Simulation summary

Formula  Symmetry  System  Functional  Remark  Result
Mo_Al defect 4.9 Å beneath the Al/Sc-terminated (111) surface of Al3Sc  -  -  r2SCAN+rVV10 on rescaled rev-vdW-DF2 geometries  the same calculation in rev-vdW-DF2 missed its lab check on pure metals  ΔE_sub (Mo from Mo(s), Al to Al(s)) 1.10 eV
low-density a-InGaZnO4 (ρ = 5.53 g/cm³)  -  H atom (neighbours Zn at 1.66 Å (which has 3 O), Ga at 1.67 Å (3 O); nearest O at 2.80 and 2.83 Å) at an O vacancy holding one H (charge +1; as H on metal; the missing O was bonded to 1 Ga and 2 Zn; nearest metals Ga at 1.7 Å, Zn at 2.0 Å, Ga at 3.0 Å, Zn at 3.1 Å and Ga at 3.7 Å)  HSE06 on r2SCAN geometries  such values missed their lab check, which had only other elements; a learned potential made the glass  ²H quadrupole coupling C_Q (eQV_zz/h) 0.079 MHz; electric field gradient asymmetry parameter 0.33
reaction of TiCl4 with SiHCl3 to form Ti(SiCl3)Cl3 and HCl in the gas phase  -  -  PBE0-D3(BJ)//ωB97X-D3(BJ)  not checked against measurements  enthalpy of reaction at 298 K 146.9 kJ/mol
wurtzite Al0.75Sc0.25N with Zr on 6.25% of the cation sites and compensating vacancies on 2.08% of the cation sites  -  (0001) film at -1% biaxial strain, one quasi-random Al32Sc12Zr3N48 cell  DFT-LDA  not checked against measurements  open-circuit longitudinal sound velocity along the c axis 8.66 km s⁻¹
N vacancy close to the Si(001)/Si3N4 interface  -  0.1 Å into the Si from interface 1, total charge +2, reaction: H in the N vacancy → the vacancy + H on a nearby anion  r2SCAN + transition-state theory with a kT/h prefactor  one path at one site in one model; the products have a lower arrangement; not checked against measurements  zero-point-corrected log10 of the reverse reaction rate in s⁻¹ at 125 °C 0.1; zero-point-corrected log10 of the reverse reaction rate in s⁻¹ at 400 °C 5.6
hydroxylated monoclinic HfO2(-111), with 2.3 terminal OH and 2.3 bridging OH per nm²  -  Si atom (bonded to N and 3 C) of intact adsorbed SiMe3(NMe2), coverage 0.76 per nm²  r2SCAN+rVV10  -  Si–N bond length 1.83 Å; min. Si-C bond distance 1.86 Å; longest Si-C bond distance 1.88 Å; vertical distance above the highest heavy atom of the adsorbate-free surface 2.0 Å
GaN  -  nitrogen–gallium divacancy (VN–VGa), charge -1, spin 1/2, about C1 symmetry, nucleus: N with 3 Ga at 1.92 to 1.93 Å, with the most spin  r2SCAN on HSE06 geometries  -  ¹⁴N nuclear quadrupole coupling constant 3.63 MHz; ∫(ρ↑ − ρ↓) dV over the atom's Voronoi cell 0.779 electrons
wurtzite-type GaN with scandium substituted on 8.33% of the cation sites  -  (0001) film, in-plane biaxial strain -1%, a single quasi-random Ga44Sc4N48 configuration  DFT (r2SCAN)  not checked against measurements  κ⊥ (static, perpendicular to c, fixed strain) 9.65; ε∥(0) for E ∥ c at fixed strain 10.98
(102)-oriented Rh2Si surface  Pnma, No. 62  outer planes as cut: Rh/Rh/Rh/Si at depths of 0.0/0.4/0.9/1.1 Å, axes: 5.5 × 3.9 × 7.4 Å  optB88-vdW//rev-vdW-DF2  not checked against measurements  surface formation energy (at mid-range chemical potentials) 2.08 J m-2
H2SO4-facilitated water attack on cluster-modeled SiO2 (Si(OSiH3)2F-OSiH3) with Si-O bond rupture in an aqueous medium  -  3 more waters included explicitly, 1 mol dm⁻³ etchant with its components already associated, proceeds associatively, not by the lowest path found  ωB97M-V/SMD//B3LYP-D4  this method missed its lab check  Gibbs energy of activation at 25 °C taken as the largest increase from the reactants or any preceding minimum 76.8 kJ/mol
dissociative attachment process e + NbI3 → I⁻ + NbI2 in the gas phase  -  -  PBE0-D3(BJ)//ωB97X-D3(BJ)  not checked against measurements  0 K thermochemical threshold energy 0.00 eV
slab model of the tetragonal Hf0.5Zr0.5O2 (112) surface (P42/nmc, free-standing, 8 cation layers)  -  3.6 x 3.6 x 5.2 Å reference cell for hkl, interleaved Hf and Zr planes, top and bottom surfaces each with 3 H2O adsorbed per 37 Å² cell  r2SCAN+rVV10  not checked against measurements; it may have no barrier to the lower form; some molecules are loosely bound and turn easily; sensitive to the arrangement of H; only metastable; the k-mesh can miss a band edge  bulk-referenced electron affinity (average of the two surfaces) 2.38 eV
N-for-O substitution in amorphous Ga-Zn oxide with 1 Ga to every 5 Zn  -  O site originally coordinated by four Zn atoms at 1.90, 1.95, 1.99 and 2.06 Å  hybrid DFT (HSE06)  a learned potential made the glass; not checked against measurements, and a related check on crystals missed; a single hole may be bound too weakly; one site in one model  Ec − ε(0/+) 1.44 eV; Ec − ε(−/0) 1.06 eV; ε(0/+) − Ev 1.08 eV; ε(−/0) − Ev 1.46 eV
the gas-phase reaction Cu(Me-amd) → CuH + CH3NC(CH3)NCH2  -  Me-amd: N,N'-dimethylacetamidinate  r2SCAN-D4//PBE0-D3(BJ)  not checked against measurements  reaction enthalpy at 298 K 162.5 kJ/mol
the gas-phase dissociation B(OEt) → B + OEt  -  -  CCSD(T)//ωB97X-D3(BJ)  not checked against measurements; a structure keeps a stray imaginary mode  bond dissociation energy D_0 6.19 eV
intermediate formed when HfCl4 undergoes gas-phase ligand exchange with BH3 to yield HfHCl3 and BH2Cl  -  singlet spin state, old bonds retained alongside the new  PBE0-D3(BJ)//ωB97X-D3(BJ)  not checked against measurements  enthalpy at 298 K with respect to the infinitely separated reactants -87.1 kJ/mol